Computed values

compound; symmetry; functional; remark; maximum zone-center phonon frequency (no LO-TO splitting) [1/cm]
Ag1 Al1 Sc1 Zn1; F-43m; HSE06 hybrid DFT; without LO-TO splitting; 238